First-principles data

formula; symmetry; case; method; remark; common logarithm of the vacancy content per matrix atom that puts half of the N in N–vacancy complexes at 100 °C; common logarithm of the vacancy content per matrix atom that puts half of the N in N–vacancy complexes at 400 °C; common logarithm of the vacancy content per matrix atom that puts half of the N in N–vacancy complexes at 800 °C
Ru; P63/mmc; N trapped at a vacancy; r2SCAN+rVV10 on rescaled r2SCAN geometries; not checked against measurements; -18.0; -10.2; -6.5
RhSi; Pnma; N trapped at a vacancy of Si; r2SCAN+rVV10 on rescaled r2SCAN geometries; not checked against measurements; -17.2; -9.9; -6.5
Al3Sc; Pm-3m, #221; N trapped at a vacancy of Sc; RPBE on rescaled r2SCAN geometries; not checked against measurements; -4.0; -2.6; -2.0
Pd2Si; P-62m, #189; N trapped at a vacancy of Pd, most stable of the nonequivalent Pd vacancy sites; DFT-r2SCAN; not checked against measurements; -8.6; -5.0; -3.4